formula; system; theory; remark; reaction Gibbs free energy at 500 K and 1 bar [kJ/mol]; reaction Gibbs free energy at 700 K and 1 bar [kJ/mol]
gas-phase reaction Cu(acac)(PF3) → Cu(acac) + PF3; acac: acetylacetonato; ωB97M-V//PBE0-D3(BJ); this method missed its lab check; 46; 12
gas-phase reaction Mo(CO)5(NCMe) → Mo(CO)5 + MeCN; NCMe: acetonitrile; ωB97M-V//PBE0-D3(BJ); this method missed its lab check; 43; 11